Simulation summary

1. orthorhombic perovskite KNbO3: r²SCAN+D3(BJ)-ATM calculated width of the largest electronic gap close to E_F 2.455 eV, calculated energy separation between the highest filled and lowest empty states 2.455 eV
2. RbNbOBr4 [C2], Ba substituting for Rb, 1 in 4: rVV10 calculated width of the largest electronic gap close to E_F 1.494 eV, calculated energy separation between the highest filled and lowest empty states 0.000 eV
3. Sn3Si5 [I-42m], C substituting for Sn (site 1 of 2), 1 in 15: r²SCAN+rVV10 calculated width of the largest electronic gap close to E_F 0.639 eV, calculated energy separation between the highest filled and lowest empty states 0.639 eV
4. MgInAlTe4 (magnesium indium aluminum telluride) [No. 82], substitutional lead impurity at the indium site, 1 in 5: DFT-LDA calculated width of the largest electronic gap close to E_F 0.989 eV, calculated energy separation between the highest filled and lowest empty states 0.000 eV